α-cristobalite SiO2(101) surface with 4.9 single silanol groups per nm², band of the torsion of OH bonded to Si (the 2nd highest in wavenumber of 3 such; one mode per cell) at the reacting site after the step Si-O-H* + HfCl4 → Si-O-HfCl3* + HCl (earlier: SiCl4 binds at O-H and loses Cl as HCl, then H2O replaces the grafted group's Cl with OH, releasing HCl (three times)), 1.6 nm² surface cell / r2SCAN+rVV10 (remark: such values missed their lab check in r2SCAN+rVV10; the product may have lower forms; less sure, as it couples to atoms that were held) / harmonic wavenumber: 580 cm-1 / harmonic wavenumber with D in place of H: 426 cm-1
β-Si3N4(0001) surface terminated with 6.0 NH2 and 6.0 NH per nm², band of the symmetric Si-N stretch of N bonded to Hf and two Si (mixed with the Si-N stretch of NH bonded to Hf and Si; one mode per cell) at the reacting site after the step N-H* + N-Hf(NH2)3* → (N)2Hf(NH2)2* + NH3 (earlier: HfCl4 binds at N-H and loses Cl as HCl, then NH3 replaces the grafted group's Cl with NH2, releasing HCl (three times)), 1.5 nm² surface cell / DFT (PBEsol) (remark: such values missed their lab check in r2SCAN+rVV10; the product may have lower forms) / harmonic wavenumber: 810 cm-1
amorphous InGaZnO4 with 6.9 OH/nm², band of the O-H stretch of OH bonded to Ga (one mode per cell) at the reacting site before the step O-AlCl2* + H2O → O-AlCl(OH)* + HCl (earlier: AlCl3 monomer binds at O-H and loses Cl as HCl), 1.2 nm² surface cell / r2SCAN+rVV10 (remark: such values missed their lab check in r2SCAN+rVV10; one small patch, and a learned potential made the glass) / harmonic wavenumber: 3808 cm-1 / anharmonic wavenumber (Morse estimate): 3622 cm-1 / harmonic wavenumber with D in place of H: 2772 cm-1
dimerized Si(100)-(2×1) slab with one Si–NH2 and one Si–H bond per dimer (all Si–NH2 on the same side of the row), band of the Mo-Cl stretch of Cl bonded to Mo (mixed with the wag of NH2 bonded to Si; motion of the slab's own bonds; 2 modes per cell) at the reacting site after the step N-H* + MoO2Cl2 → N-MoO2Cl* + HCl, 1.2 nm² surface cell / r2SCAN+rVV10 (remark: the product may have lower forms) / harmonic wavenumber (intensity-weighted mean): 424 cm-1
hydroxylated m-HfO2(-111) with 2.3 terminal and 2.3 bridging OH groups per nm², band of the Si-O stretch of O bonded to Hf and Si (one mode per cell) at the reacting site after the step O-H* + Si2Cl6 → O-Si(SiCl3)Cl2* + HCl (SiCl3 = trichlorosilyl), 1.3 nm² surface cell / DFT (PBEsol) (remark: such values missed their lab check in r2SCAN+rVV10; the product may have lower forms) / harmonic wavenumber: 860 cm-1
GaP, N_P-H_i pair, charge -1, C2v symmetry, local vibrational mode: the 5th highest of 6 / r2SCAN meta-GGA (remark: the cell may be too small) / harmonic wavenumber: 500 cm-1 / harmonic wavenumber (D in place of the defect's H): 493 cm-1 / harmonic wavenumber (¹⁵N in place of ¹⁴N at the defect's N): 485 cm-1